Computed values

| compound | space group | theory | remark | highest zone-center phonon frequency [cm⁻¹] |
|---|---|---|---|---|
| Pb4S2SeTe | #160 | PBE | without LO-TO splitting | 211 |
| SiCO4 | #20 | MACE-MPA-0 (machine-learned potential) | without LO-TO splitting | 1184 |
| Sc4AlN5 | #12 | PBEsol | without LO-TO splitting | 651 |
| CoNiGeSi | #11 | SevenNet-l3i5 (machine-learned potential) | without LO-TO splitting | 368 |
| In2Al3P2As3 | R3m | SevenNet-l3i5 (machine-learned potential) | without LO-TO splitting | 420 |
| GeSSe | #156 | PBE+D3(BJ) | without LO-TO splitting | 355 |
| HfTiGe2 | #38 | PET-MAD-S 1.6 (machine-learned potential) | without LO-TO splitting | 270 |
| Cd2Zn3Se2Te3 | R3m | PBE | without LO-TO splitting | 217 |
| FeMoSi2 | #4 | MACE-MPA-0 (machine-learned potential) | without LO-TO splitting | 398 |
| Fe2Co2Ni | #12 | MEAM (force field) | without LO-TO splitting | 437 |
| Ga2Al3P3As2 | #44 | PBE | without LO-TO splitting | 416 |
| Pt3Pd2 | #12 | EAM (force field) | without LO-TO splitting | 193 |